Simulation summary

compound, space group, method, result
C15H12F2O2, P-1, r2SCAN+rVV10, C–H nearest-neighbor distance 1.08 Å; C–O nearest-neighbor distance 1.23 Å; C–F nearest-neighbor distance 1.34 Å; minimum C–C interatomic distance 1.38 Å
Na6FeF8, Immm, r2SCAN+U, Fe–F nearest-neighbor distance 2.06 Å; Na–F nearest-neighbor distance 2.30 Å
Rb2Ni3Se4, Fmmm, r2SCAN+rVV10, Ni–Se nearest-neighbor distance 2.32 Å; Rb–Se nearest-neighbor distance 3.51 Å
Bi2OF4, C2/c, r2SCAN, Bi–O nearest-neighbor distance 2.26 Å; Bi–F nearest-neighbor distance 2.29 Å
Rb2NaNbOF5, I4mm, r2SCAN, Nb–O nearest-neighbor distance 1.78 Å; Nb–F nearest-neighbor distance 2.07 Å; Na–F nearest-neighbor distance 2.28 Å; Rb–F nearest-neighbor distance 2.98 Å
YMnInTe3, Cmcm, r2SCAN+rVV10, Mn–Te nearest-neighbor distance 2.69 Å; Y–Te nearest-neighbor distance 3.08 Å; In–Te nearest-neighbor distance 3.48 Å
FeIrPt2, Cmmm, r2SCAN, Fe–Ir nearest-neighbor distance 2.71 Å; minimum Pt–Pt interatomic distance 2.71 Å
LaHfCo, P4/nmm, r2SCAN, La–Co nearest-neighbor distance 2.55 Å; Hf–Co nearest-neighbor distance 2.60 Å
CuIn5Se8, F-43m, r2SCAN+rVV10, Cu–Se nearest-neighbor distance 2.45 Å; In–Se nearest-neighbor distance 2.61 Å
C11H6ClN4O3Re, P-1, r2SCAN+rVV10, C–H nearest-neighbor distance 1.08 Å; C–O nearest-neighbor distance 1.15 Å; C–N nearest-neighbor distance 1.33 Å; Re–C nearest-neighbor distance 1.90 Å; Re–Cl nearest-neighbor distance 2.50 Å
TlOsO4, I41/a, r2SCAN, Os–O nearest-neighbor distance 1.74 Å; Tl–O nearest-neighbor distance 2.87 Å
C16H16N2S2, P-1, r2SCAN+rVV10, H–N nearest-neighbor distance 1.02 Å; C–H nearest-neighbor distance 1.08 Å; C–N nearest-neighbor distance 1.33 Å; minimum C–C interatomic distance 1.39 Å; C–S nearest-neighbor distance 1.68 Å
Ra2PbF6, Immm, r2SCAN, Pb–F nearest-neighbor distance 2.58 Å; Ra–F nearest-neighbor distance 2.74 Å
thio-LISICON Li4GeS4, -, r2SCAN, Ge–S nearest-neighbor distance 2.21 Å; Li–S nearest-neighbor distance 2.41 Å
SrAg2AlSi, Imm2, r2SCAN, Ag–Si nearest-neighbor distance 2.56 Å; Al–Si nearest-neighbor distance 2.58 Å; Sr–Ag nearest-neighbor distance 3.30 Å
BaCu2Ga3, Cmcm, r2SCAN, Cu–Ga nearest-neighbor distance 2.49 Å; Ba–Ga nearest-neighbor distance 3.37 Å